When Ge₂Si (space group Imma) is calculated with r²SCAN, the formation energy is 0.01 eV per atom. When Ca16PtS15 (space group Im-3m) is calculated with r²SCAN, the formation energy is -2.35 eV per atom.